Simulation summary

harmonic transition-state theory on optB88-vdW//rev-vdW-DF2 gives the reaction CCO* → C2* + O* on Mo(321) (remark: the same calculation in rev-vdW-DF2 missed its lab check on barriers) a decadic logarithm of the forward rate coefficient in s⁻¹ at 200 °C of 10.4, a decadic logarithm of the forward rate coefficient in s⁻¹ at 300 °C of 10.8, a decadic logarithm of the forward rate coefficient in s⁻¹ at 400 °C of 11.1 and a log₁₀(k_−1/s⁻¹), reverse step, per site with θ = 1 for each reacting adsorbate, T = 300 °C of -3.8.